## permingeatite (Cu3SbSe4)
SG4 results
density of states within about 0.4 eV of the Fermi energy: 0.383 states/eV per atom

## RbEuAsS3 in P21/c, monoclinic
r²SCAN results
maximum local spin moment: 6.879 μB

## Fr4TlF5 in I4, tetragonal
DD-PBE0 results
theoretical widest band gap in the vicinity of the Fermi level: 7.452 eV
theoretical energy gap between occupied and unoccupied states: 7.452 eV

## IrCoGe4 in P4/mmm, tetragonal, Pt_{Ir} defect, 1/4 substitution
HSE03 results
density of states within about 0.4 eV of the Fermi energy: 0.272 states/eV per atom

## NbMo4Pt2Cu in P-4m2, tetragonal, neutral Mo_{Nb} defect, simulation box of 32 atoms
r²SCAN results
average displacement of first-nearest-neighbor atoms away from the defect site: -0.015 Å
maximum host-atom displacement Δr_max: 0.026 Å

## K4ZnSb2 in R-3m, rhombohedral, (11-20) surface, 14.8 Å thick film
r²SCAN+rVV10 results
theoretical band-gap energy: 0.83 eV

## Ca3LaAu4 in Im-3m, cubic, neutral V_{Au} defect, 32-site supercell, all Δμ = 0 relative to the elemental phases
MACE-MPA-0 (machine-learned potential) results
formation energy: 1.55 eV

## Ti3VSi8 in C2
r²SCAN+SOC results
density of states within about 0.4 eV of the Fermi energy: 0.344 states/eV per atom

## HfTi2Se in Cmcm, orthorhombic
GGA-PBEsol results
ΔE_f: -0.74 eV per atom

## Sc3CoIn in P63/mmc, hexagonal, (10-10) surface, 11.8 Å thick film
r²SCAN+rVV10 results
WF: 3.45 eV

## Ti3NbMoAl3 in P4mm, Ga substituting for Al (next to 4 Al, 4 Nb and 4 Ti), 1 in 12
TASK results
density of states within about 0.4 eV of the Fermi energy: 0.786 states/eV per atom

## TiRu3Al2 in P4/mmm, tetragonal, (101) surface, 11.4 Å thick film
SevenNet-l3i5 (machine-learned potential) results
specific surface energy: 2.47 J/m^2

## CdZnSeTe in I212121, neutral Te vacancy (site 1 of 2), 32-atom cell
r²SCAN results
theoretical widest band gap in the vicinity of the Fermi level: 1.470 eV
theoretical energy gap between occupied and unoccupied states: 1.470 eV

## TaPd2 in Immm, orthorhombic, Ti_{Ta} defect, 1/9 substitution
optB88-vdW results
density of states within about 0.4 eV of the Fermi energy: 0.607 states/eV per atom

## MgZn3SeTe3 in Cm, monoclinic, (010) surface, 4.3 Å thick film
HISS results
theoretical band-gap energy: 3.89 eV

## Ba3Sr3Sn2PbGe3 in C2, monoclinic
AM05 results
remark: doubtful: it includes the strain energy of another functional's geometry
energy of mixing ΔE_mix (reference states: BaSrSnGe and BaSrPbGe, both in space group Amm2): 0.227 meV/atom